crystal & symmetry & theory & result \\
\hline
AgGe$_2$SbTe$_4$ & Fmm2, No. 42 & r2SCAN+rVV10 & states at the Fermi level per eV per atom of its element (Te 5p) 0.009 \\
MgCr$_2$O$_2$(PO$_4$)$_2$ & Fddd, No. 70 & r2SCAN+U & states at the Fermi level per eV per atom of its element (Cr 3d) 0.29; states at the Fermi level per eV per atom of its element (P 3p) 0.001; states at the Fermi level per eV per atom of its element (O 2p) 0.071 \\
AgAu$_2$Zn$_4$ & P2$_1$/m, No. 11 & r2SCAN meta-GGA & states at the Fermi level per eV per atom of its element (Ag 4d) 0.031; states at the Fermi level per eV per atom of its element (Au 5d) 0.049; states at the Fermi level per eV per atom of its element (Zn 3d) 0.005 \\
Ba$_2$Ag$_4$Zn$_3$Sn & P$\bar{4}$m2, No. 115 & r2SCAN meta-GGA & states at the Fermi level per eV per atom of its element (Ba 5d) 0.70; states at the Fermi level per eV per atom of its element (Ag 4d) 0.038; states at the Fermi level per eV per atom of its element (Zn 3d) 0.005; states at the Fermi level per eV per atom of its element (Sn 5s) 0.027; states at the Fermi level per eV per atom of its element (Sn 5p) 0.65 \\
MgCu5 & P-62m & r2SCAN meta-GGA & states at the Fermi level per eV per atom of its element (Cu 3d) 0.082 \\
Cu$_3$Ag$_4$ & I4/mmm, No. 139 & r2SCAN meta-GGA & states at the Fermi level per eV per atom of its element (Cu 3d) 0.090; states at the Fermi level per eV per atom of its element (Ag 4d) 0.042 \\
W2B3 & Imm2 & r2SCAN meta-GGA & states at the Fermi level per eV per atom of its element (W 5d) 0.47; states at the Fermi level per eV per atom of its element (B 2p) 0.086 \\
CaNi$_3$RhC & P6/mmm, No. 191 & r2SCAN meta-GGA & states at the Fermi level per eV per atom of its element (Ca 3d) 0.12; states at the Fermi level per eV per atom of its element (Ni 3d) 0.57; states at the Fermi level per eV per atom of its element (Rh 4d) 1.09; states at the Fermi level per eV per atom of its element (C 2p) 0.31 \\
BaIrZn2In & P4/mmm & r2SCAN meta-GGA & states at the Fermi level per eV per atom of its element (Ba 5d) 1.07; states at the Fermi level per eV per atom of its element (Ir 5d) 0.42; states at the Fermi level per eV per atom of its element (Zn 3d) 0.007; states at the Fermi level per eV per atom of its element (In 5s) 0.009; states at the Fermi level per eV per atom of its element (In 5p) 0.36 \\
Ti5Ni2Zn4 & Pbam & r2SCAN meta-GGA & states at the Fermi level per eV per atom of its element (Ti 3d) 0.98; states at the Fermi level per eV per atom of its element (Ni 3d) 0.40; states at the Fermi level per eV per atom of its element (Zn 3d) 0.016 \\
Ba$_3$Pb$_2$PaO$_9$ & P$\bar{3}$m1, No. 164 & r2SCAN meta-GGA & states at the Fermi level per eV per atom of its element (Ba 5d) 0.002; states at the Fermi level per eV per atom of its element (Pb 6s) 0.32; states at the Fermi level per eV per atom of its element (Pb 6p) 0.036; states at the Fermi level per eV per atom of its element (Pa 6d) 0.056; states at the Fermi level per eV per atom of its element (Pa 5f) 0.17; states at the Fermi level per eV per atom of its element (O 2p) 0.087 \\
Ba$_3$Bi$_2$CdO$_9$ & P$\bar{3}$m1, No. 164 & r2SCAN meta-GGA & states at the Fermi level per eV per atom of its element (Ba 5d) 0.002; states at the Fermi level per eV per atom of its element (Bi 6s) 0.008; states at the Fermi level per eV per atom of its element (Bi 6p) 0.006; states at the Fermi level per eV per atom of its element (Cd 4d) 0.12; states at the Fermi level per eV per atom of its element (O 2p) 0.12 \\
Sc$_3$CuGa$_2$ & P$\bar{3}$m1, No. 164 & r2SCAN meta-GGA & states at the Fermi level per eV per atom of its element (Sc 3d) 0.84; states at the Fermi level per eV per atom of its element (Cu 3d) 0.16; states at the Fermi level per eV per atom of its element (Ga 4s) 0.021; states at the Fermi level per eV per atom of its element (Ga 4p) 0.21 \\
Cu2InF8 & I422 & r2SCAN meta-GGA & states at the Fermi level per eV per atom of its element (Cu 3d) 1.06; states at the Fermi level per eV per atom of its element (In 5s) 0.016; states at the Fermi level per eV per atom of its element (In 5p) 0.016; states at the Fermi level per eV per atom of its element (F 2p) 0.29 \\
Ag$_5$Zn$_2$Sn & Immm, No. 71 & r2SCAN meta-GGA & states at the Fermi level per eV per atom of its element (Ag 4d) 0.038; states at the Fermi level per eV per atom of its element (Zn 3d) 0.005; states at the Fermi level per eV per atom of its element (Sn 5s) 0.14; states at the Fermi level per eV per atom of its element (Sn 5p) 0.46 \\
ordered NbTe$_{1.5}$Se$_{0.5}$ & P$\bar{6}$m2, No. 187 & r2SCAN+rVV10 & states at the Fermi level per eV per atom of its element (Nb 4d) 0.84; states at the Fermi level per eV per atom of its element (Te 5s) 0.006; states at the Fermi level per eV per atom of its element (Te 5p) 0.14; states at the Fermi level per eV per atom of its element (Se 4p) 0.17 \\
Pd$_8$BiSe$_2$ & P$\bar{1}$, No. 2 & r2SCAN meta-GGA & states at the Fermi level per eV per atom of its element (Pd 4d) 0.37; states at the Fermi level per eV per atom of its element (Bi 6s) 0.063; states at the Fermi level per eV per atom of its element (Bi 6p) 0.43; states at the Fermi level per eV per atom of its element (Se 4p) 0.47 \\
Sc$_6$Bi$_3$Sb$_2$Te & C2/m, No. 12 & r2SCAN+rVV10 & states at the Fermi level per eV per atom of its element (Sc 3d) 0.40; states at the Fermi level per eV per atom of its element (Bi 6s) 0.001; states at the Fermi level per eV per atom of its element (Bi 6p) 0.076; states at the Fermi level per eV per atom of its element (Sb 5s) 0.001; states at the Fermi level per eV per atom of its element (Sb 5p) 0.065; states at the Fermi level per eV per atom of its element (Te 5s) 0.002 \\
La$_2$Nb$_2$O$_5$S$_2$ & I4/mmm, No. 139 & r2SCAN meta-GGA & states at the Fermi level per eV per atom of its element (La 5d) 0.054; states at the Fermi level per eV per atom of its element (La 4f) 0.050; states at the Fermi level per eV per atom of its element (Nb 4d) 0.79; states at the Fermi level per eV per atom of its element (O 2p) 0.052; states at the Fermi level per eV per atom of its element (S 3p) 0.012 \\
CaNi$_3$PtB & P6/mmm, No. 191 & r2SCAN meta-GGA & states at the Fermi level per eV per atom of its element (Ca 3d) 0.12; states at the Fermi level per eV per atom of its element (Ni 3d) 0.39; states at the Fermi level per eV per atom of its element (Pt 5d) 0.45; states at the Fermi level per eV per atom of its element (B 2p) 0.18 \\
TiVCr & Imma, No. 74 & r2SCAN meta-GGA & states at the Fermi level per eV per atom of its element (Ti 3d) 1.50; states at the Fermi level per eV per atom of its element (V 3d) 1.14; states at the Fermi level per eV per atom of its element (Cr 3d) 0.75 \\
Mg$_6$AlSn & P4/mmm, No. 123 & r2SCAN meta-GGA & states at the Fermi level per eV per atom of its element (Al 3p) 0.71; states at the Fermi level per eV per atom of its element (Sn 5s) 0.036; states at the Fermi level per eV per atom of its element (Sn 5p) 0.46 \\
HfSnSb & P4/nmm, No. 129 & r2SCAN meta-GGA & states at the Fermi level per eV per atom of its element (Hf 5d) 0.57; states at the Fermi level per eV per atom of its element (Sn 5s) 0.030; states at the Fermi level per eV per atom of its element (Sn 5p) 0.20; states at the Fermi level per eV per atom of its element (Sb 5s) 0.017; states at the Fermi level per eV per atom of its element (Sb 5p) 0.30 \\
Y$_3$Ni$_2$Si$_2$ & Immm, No. 71 & r2SCAN meta-GGA & states at the Fermi level per eV per atom of its element (Y 4d) 0.57; states at the Fermi level per eV per atom of its element (Ni 3d) 0.51; states at the Fermi level per eV per atom of its element (Si 3p) 0.35 \\
Sc$_6$IrAl$_5$ & Cmmm, No. 65 & r2SCAN meta-GGA & states at the Fermi level per eV per atom of its element (Sc 3d) 0.40; states at the Fermi level per eV per atom of its element (Ir 5d) 0.39; states at the Fermi level per eV per atom of its element (Al 3p) 0.10 \\
Na$_2$MnScS$_4$ & P2/m, No. 10 & r2SCAN meta-GGA & states at the Fermi level per eV per atom of its element (Mn 3d) 0.42; states at the Fermi level per eV per atom of its element (Sc 3d) 0.039; states at the Fermi level per eV per atom of its element (S 3p) 0.22 \\
Pt2AgGe4 & C2/m & r2SCAN meta-GGA & states at the Fermi level per eV per atom of its element (Pt 5d) 0.19; states at the Fermi level per eV per atom of its element (Ag 4d) 0.098; states at the Fermi level per eV per atom of its element (Ge 4s) 0.073; states at the Fermi level per eV per atom of its element (Ge 4p) 0.34 \\
Y$_5$IrAu$_4$ & P4/mmm, No. 123 & r2SCAN meta-GGA & states at the Fermi level per eV per atom of its element (Y 4d) 0.61; states at the Fermi level per eV per atom of its element (Ir 5d) 0.61; states at the Fermi level per eV per atom of its element (Au 5d) 0.082 \\
ScRh$_3$Al$_2$ & P$\bar{3}$m1, No. 164 & r2SCAN meta-GGA & states at the Fermi level per eV per atom of its element (Sc 3d) 0.17; states at the Fermi level per eV per atom of its element (Rh 4d) 0.16; states at the Fermi level per eV per atom of its element (Al 3p) 0.13 \\
La$_3$Rh$_9$GeB$_2$ & P$\bar{3}$m1, No. 164 & r2SCAN meta-GGA & states at the Fermi level per eV per atom of its element (La 5d) 0.083; states at the Fermi level per eV per atom of its element (La 4f) 0.015; states at the Fermi level per eV per atom of its element (Rh 4d) 1.13; states at the Fermi level per eV per atom of its element (Ge 4s) 0.002; states at the Fermi level per eV per atom of its element (Ge 4p) 0.044; states at the Fermi level per eV per atom of its element (B 2p) 0.037 \\
Mg4CuAu3 & R-3m & r2SCAN meta-GGA & states at the Fermi level per eV per atom of its element (Cu 3d) 0.055; states at the Fermi level per eV per atom of its element (Au 5d) 0.046 \\
TiMnCu$_4$In$_2$ & P4/mmm, No. 123 & r2SCAN meta-GGA & states at the Fermi level per eV per atom of its element (Ti 3d) 1.57; states at the Fermi level per eV per atom of its element (Mn 3d) 0.34; states at the Fermi level per eV per atom of its element (Cu 3d) 0.084; states at the Fermi level per eV per atom of its element (In 5s) 0.018; states at the Fermi level per eV per atom of its element (In 5p) 0.21 \\